According to r²SCAN, ordered Si₀.₅Ge₀.₅O₂ (C2, monoclinic) (remark: doubtful: the cell and its end members may not have kept one structure) has a SiO₂–GeO₂ mixing energy (Ibam endmembers as reference) of 8.753 meV atom⁻¹.